Computed values

compound  space group  system  method  remark  Fermi-contact hyperfine coupling a for silicon-29 [MHz]  ²⁹Si dipolar hyperfine coupling T (A∥ = a_iso + 2T) [MHz]
4H-silicon carbide  -  O_C–Vac_Si pair, 4H polytype, charge -1, spin 1/2, on the hexagonal site of C and the quasi-cubic site of Si, about C1 symmetry, nucleus: Si with 4 C at 1.84 to 1.90 Å, 1.84 Å from the atom with the most spin  PBEsol on HSE06 geometries  the isotropic part lacks core polarization  19.8  -1.03
c-silicon  -  Sb_Si–C_i pair, charge +2, spin 1/2, about Cs symmetry, nucleus: Si with 4 Si at 2.34 to 2.36 Å, 3.25 Å from the atom with the most spin, mean of 2 alike  DD-PBE0 on HSE06 geometries  the isotropic part lacks core polarization  -18.6  -5.22
beta-Si3N4  P63/m  Pt on Si's site, charge +1, spin 1/2, about Cs symmetry, nucleus: Si with 4 N at 1.71 to 1.74 Å, 3.15 Å from the atom with the most spin  r2SCAN on HSE06 geometries  the isotropic part lacks core polarization  -7.41  -1.52
disilicon dinitride oxide  Cmc21  C_N, charge 0, spin 1/2, about C1 symmetry, nucleus: Si with 1 O at 1.62 Å and 3 N at 1.72 to 1.73 Å, 4.44 Å from the atom with the most spin  PBEsol on HSE06 geometries  the isotropic part lacks core polarization  -6.86  -0.88